First-principles data

formula  symmetry  case  method  remark  surface energy σ [J m⁻²]
Zr4WZn3  P4/mmm  (110) surface, 4.7 Å film  hybrid DFT (HSE06)  doubtful: it includes the strain energy of another functional's geometry  1.9
triclinic Li5CuO4  #2  (100) facet, 6.6 Å slab  hybrid DFT (HSE06)  -  0.6
triclinic Sc8Hf2Zr  #2  (110) facet, 8.6 Å slab  HISS  doubtful: it includes the strain energy of another functional's geometry  1.6
Ni2CuSn4  R-3m  (10-11) surface, 7.1 Å film  PET-MAD-S 1.6 (machine-learned potential)  -  0.9
Y3PdAg2  P4/mmm  (110) surface, 5.0 Å film  hybrid DFT (HSE06)  doubtful: it includes the strain energy of another functional's geometry  1.0
tetragonal MgAuZn2  #119  (100) facet, 10.1 Å slab  DFT (PBEsol)  -  1.1
tetragonal Hf5In3  #123  (110) facet, 10.9 Å slab  BEEF-vdW  doubtful: it includes the strain energy of another functional's geometry  1.6
hexagonal CrIr3  #194  (0001) facet, 4.3 Å slab  MACE-MPA-0 (machine-learned potential)  -  2.4
orthorhombic Ti2Al  #62  (001) facet, 12.6 Å slab  DFT (r2SCAN)  -  2.0
In2B2PAs3  Cm  (010) surface, 3.7 Å film  DFT (PBEsol)  -  0.3
orthorhombic TiMo6  #69  (100) facet, 4.7 Å slab  DFT (r2SCAN)  -  3.2
GaAlSe3  R3c  (11-20) surface, 9.7 Å film  DFT (r2SCAN)  doubtful: it includes the strain energy of another functional's geometry  0.2
monoclinic Zr2Mo3Si4  #14  (010) facet, 6.7 Å slab  r2SCAN+SOC  doubtful: it includes the strain energy of another functional's geometry  2.4
orthorhombic GeSe  #44  (100) facet, 11.3 Å slab  hybrid DFT (HSE06)  -  0.3
orthorhombic Au2Zn3  #43  (010) facet, 13.2 Å slab  hybrid DFT (HSE06)  doubtful: it includes the strain energy of another functional's geometry  0.9
rhombohedral Sc4Co2Cu  #166  (0001) facet, 21.1 Å slab  MS-PBEl  doubtful: it includes the strain energy of another functional's geometry  1.0